First-principles data

MgZn5Te6 (P3m1)
functional: N12
electron effective mass: 0.10 mₑ

InBiSe₂ (R3m, rhombohedral)
functional: r2SCAN
a: 4.188 Å
cell length c: 23.95 Å
ρ: 6.596 g cm⁻³
average nearest-neighbour interatomic distance: 2.954 Å

Cd₇SeTe₆ (R3m, rhombohedral)
functional: PET-OMAD-S (machine-learned potential)
frequency of the lowest Γ-point optical mode (negative values denote imaginary frequencies): 16.37 1/cm
average lattice thermal conductivity at 300 K: 4.018 W m-1 K-1
κL perpendicular to c at 300 K: 3.929 W m-1 K-1
c-axis component of the lattice thermal conductivity tensor at 300 K: 4.194 W m-1 K-1
average lattice thermal conductivity of the isotopically pure crystal at 300 K: 4.077 W m-1 K-1

MgO (Fm-3m), +1.6% uniaxial strain along [110]
functional: r2SCAN
computed smallest valence-to-conduction band gap at the same k-point: 5.502 eV
lab value: unstrained MgO (Fm-3m): band gap 7.8 eV (direct)

EuCo₂Ge₂ (I4/mmm, tetragonal)
functional: PBEsol+SOC
total magnetic moment per atom: 1.36 μB/atom

ScZrSi₂As₂ (P4mm, tetragonal)
functional: SG4
mean density of states in a window of roughly ±0.2 eV centred on EF: 0.509 states/eV per atom

Ta₂HfSi₆ (C222, orthorhombic)
functional: HSE06
remark: doubtful: it includes the strain energy of another functional's geometry
E_f: -0.54 eV atom⁻¹

4H-carborundum, at 15 GPa
functional: HSE06
computed smallest valence-to-conduction band gap at the same k-point: 4.446 eV
lab value: SiC (3C, F-43m) at ambient pressure: smallest direct gap 6.0 eV (298 K)

V₄Ni (C2/m, monoclinic), -1.5% biaxial strain in the (001) plane
functional: r2SCAN
frequency of the lowest Γ-point optical mode (negative values denote imaginary frequencies): 138.4 1/cm

tungstenite (tungsten disulphide) (P6₃/mmc, hexagonal), +6.75% shear strain between [0001] and [1-100]
functional: rev-vdW-DF2
frequency of the lowest Γ-point optical mode (negative values denote imaginary frequencies): 17.62 1/cm

MgVO₃ (Cmcm, orthorhombic), -3% uniaxial strain along [001]
functional: HSE06
a: 5.259 Å
b lattice parameter: 10.21 Å
cell length c: 5.061 Å
ρ: 3.014 g cm⁻³
average nearest-neighbour interatomic distance: 1.812 Å
shortest V–neighbor distance in the first coordination shell: 1.638 Å

MgHgZn2Te4 (P3m1)
functional: HSE06
computed smallest valence-to-conduction band gap at the same k-point: 1.352 eV
orientationally averaged effective hole mass (harmonic average): 0.257 mₑ